1. Mo5RuAgAl [Pmm2]: DFT-PBEsol (remark: without LO-TO splitting) top optical phonon 354 cm-1
2. orthorhombic Ge2Pb [Imm2, No. 44], lattice fixed to that of SnGe2: DFT-PBEsol lowest optical phonon at the zone centre (negative if imaginary) 25.42 cm⁻¹
3. cubic IrMgNiZr [F-43m, No. 216]: HISS (remark: without LO-TO splitting) top optical phonon 307 cm-1
4. tetragonal AgAl4 [I4/mmm, No. 139]: DFT-r2SCAN lattice constant a 2.857 Å, lattice constant c 19.80 Å, density 4.432 g/cm³, mean distance to the nearest neighbour 2.822 Å
5. monoclinic Co3NiRh2 [C2/m, No. 12]: DFT (LDA) density of states within about 0.2 eV of the Fermi level 1.541 states/eV per atom, spin polarisation near the Fermi level -12.40 %, largest spin moment on one atom 1.712 μB
6. tetragonal Ag2CuSbTe4 [I-42m, No. 121], uniaxial strain ∥ [100]: +1%: r2SCAN+rVV10 volume 30.8 Å³/atom
7. PdTe [R-3m]: r2SCAN+rVV10 density of states within about 0.2 eV of the Fermi level 0.485 states/eV per atom, mean Fermi velocity 7.982 10⁵ m/s
8. monoclinic Al2MgS2Se2 [P2, No. 3]: PET-MAD-S 1.6+D3(BJ) (machine-learned potential) energy of formation -1.29 eV/atom